r2SCAN meta-GGA run on calcia [No. 225], in tension along [110], other stresses relaxed (remark: past the first instability in r2SCAN) finished: length of the most stretched Ca–O bond at 17.5% tensile strain = 2.598 angstrom, length of the most stretched Ca–O bond at 20% tensile strain = 2.633 angstrom, length of the most stretched Ca–O bond at 22.5% tensile strain = 2.669 angstrom, length of the most stretched Ca–O bond at 25% tensile strain = 2.705 angstrom, length of the most stretched Ca–O bond at 27.5% tensile strain = 2.742 angstrom, length of the most stretched Ca–O bond at 30% tensile strain = 2.780 angstrom
HISS + transition-state theory with r2SCAN prefactors run on O_i defect in amorphous In-Ga-Zn oxide, cation ratio In:Ga:Zn = 3:2:1, mean over sites (remark: a learned potential made the glass; not checked against measurements; it may sooner change its charge at most sites; a lower hop is often missed) finished: log10 k_hop, O-O bond passing to a different O pair via the lowest barrier, k in s⁻¹, q = 0, 100 °C = -10.6, log10 k_hop, O-O bond passing to a different O pair via the lowest barrier, k in s⁻¹, q = 0, 250 °C = -3.8, log10 k_hop, O-O bond passing to a different O pair via the lowest barrier, k in s⁻¹, q = 0, 400 °C = 0.0